Computed values

Q: What does DD-PBE0 on HSE06 geometries give for Be on the Ga site adjacent to In on the Ga site (Be_{Ga}–In_{Ga}) in monoclinic Ga2O3 (charge +1, spin 1, on the Ga site with 4 O at a mean 1.84 Å and the Ga site with 6 O at a mean 2.00 Å, about C1 symmetry, nucleus: Ga with 6 O at 1.91 to 2.11 Å, 4.19 Å from the atom with the most spin) (remark: the sign means little, as η is near 1)?
A: The ⁶⁹Ga nuclear quadrupole coupling eQV_zz/h is 16.0 MHz.